Formula & System & Method & Remark & q_Bader(In) [e] & Total ligand charge by Bader partitioning [e] & Outward movement of the In atom [angstrom] & Shortest In–surface bond length [angstrom] & Number of surface atoms still bonded to the In atom \\
\hline
bare bixbyite-type In₂O₃(111) & top In atom (originally bonded to 5 O) carrying 1 OiPr (the surface has 1 H on its O atoms), simulation cell with a 1.78 nm² cross-section parallel to the surface & r2SCAN+rVV10 & a state may be metastable & 1.95 & -0.67 & 0.15 & 2.13 & 5 \\
InF₃ surface with (01-12) orientation & top In atom (originally bonded to 6 F) carrying 3 C2H5 (the surface has 3 F fewer), simulation cell with a 1.17 nm² cross-section parallel to the surface & r2SCAN+rVV10 & a ligand is more a radical than an anion; a state may be metastable; electrons also move or pair; its electronic state is in doubt & 1.43 & -0.51 & 2.11 & 2.22 & 2 \\